Crystal	Case	Functional	Remark	Result
the reaction CH3CH2I* → C2H5* + I* on Mo(110) precovered with 3.6 PF3 per nm²	1.12 nm² cell	r2SCAN+rVV10//rev-vdW-DF2	the same calculation in rev-vdW-DF2 missed its lab check on clean surfaces' barriers; further bonds break past the saddle	activation energy (E_a) relative to the adsorbed reactant state 0.14 eV; activation barrier for the back reaction starting from separately adsorbed products 2.33 eV; change in apparent activation energy relative to the clean surface, both measured from the gas phase -0.35 eV
the reaction cyclo[CH(SiH)CHCHCHCH]* → cyclo[CH(Si)CHCHCHCH]* + H* on Si/Ti-terminated C54-TiSi2(131) (axes a < b < c)	-	RPBE//rev-vdW-DF2	-	activation energy (E_a) relative to the adsorbed reactant state 0.30 eV
splitting of Co(CO)₃(NO)* into Co(CO)₃* and NO* on the silicon-terminated (111) face of CoSi₂ already carrying 8.1 adsorbed hydrogen atoms per square nanometer	slab area 1.12 × 10⁻¹⁴ cm² per cell	rev-vdW-DF2	this method missed its lab check on clean surfaces' barriers; the layer rearranges into a lower form than its reference; counts from the reactant's rearranged layer; the top may be too high, as its layer is in a higher form than the reactant's; DFT didn't follow the whole path	activation energy (E_a) relative to the adsorbed reactant state 0.35 eV
reaction Ru(C6H6)(chd)* → Ru(cyclo[CH2CHCHCHCHCH])(C6H6)* + H* on Ru(10-15) precovered with 5.9 CO per nm²	1.69 nm² cell, chd: 1,3-cyclohexadiene	optB88-vdW//rev-vdW-DF2	the same calculation in rev-vdW-DF2 missed its lab check on clean surfaces' barriers; an adsorbate's ring lies on the surface, and has nearly left its metal	activation energy (E_a) relative to the adsorbed reactant state 0.62 eV